{"compound": "Nb", "space_group": "Im-3m", "system": "B migration by the interstitial mechanism, path: the lowest for long-range travel", "method": "DFT (PBEsol)", "remark": "this method makes the host too soft in shear; an unconfirmed saddle; this method missed its lab check", "minimum ∂Em/∂ε_biax over orientations, (110) plane, tensile strain positive [meV/%]": -51, "strain derivative of the migration barrier for biaxial strain in the (110) plane (tensile positive), maximum over orientations [meV/%]": 96, "lower limit over orientations of the slope of hopping barrier versus tensile strain, uniaxial loading along [100] [meV/%]": -54, "(∂Em/∂ε)_max over orientations, uniaxial stress along [100], tension positive [meV/%]": 104}